Calculations on an iron dopant on a carbon site in 3C-silicon carbide (q = 0, Fe displaced into an interstitial–vacancy-like geometry, n_def = 1 × 10²⁰ cm⁻³) with PBEsol (partly with r2SCAN force constants) + T-matrix and Boltzmann transport (remark: the same calculation in r2SCAN missed its lab check; may not be converged in the phonon mesh; from a small supercell, whose images affect the defect strongly; rough, as a distortion around the defect is nearly unstable) yield a phononic thermal conductivity kph at 200 K of 182 W/mK, a phononic thermal conductivity kph at 400 K of 126 W/mK and a phononic thermal conductivity kph at 600 K of 97.6 W/mK.